Q: What does r2SCAN give for VRhPt₆ (space group P4/mmm, tetragonal)?
A: The main component Vzz of the EFG tensor at V is -0.81 ×10²¹ V/m², the EFG asymmetry parameter η at the V site is 0.00, the modulus of the vanadium nuclear quadrupole coupling e²Qq/h is 1.02 MHz, the highest V NQR frequency is 0.218 MHz, the main component Vzz of the EFG tensor at Rh is -2.34 ×10²¹ V/m² and the EFG asymmetry parameter η at the Rh site is 0.00.

Q: What does r2SCAN give for Pd₄Au₄In (space group I4/mmm, tetragonal)?
A: The main component Vzz of the EFG tensor at Pd is -3.38 ×10²¹ V/m², the EFG asymmetry parameter η at the Pd site is 0.24, the modulus of the palladium nuclear quadrupole coupling e²Qq/h is 53.9 MHz, the highest Pd NQR frequency is 16.0 MHz, the main component Vzz of the EFG tensor at In is -3.03 ×10²¹ V/m² and the EFG asymmetry parameter η at the In site is 0.00.